First-principles data

formula  space group  functional  refractive index at 589 nm (perpendicular to the ab plane)  refractive index at 589 nm (along a)  refractive index at 589 nm (along b)
lutetium oxyhydroxide  P2$_1$/m, no. 11  r2SCAN shifted to the HSE06 gap  1.86  1.91  1.91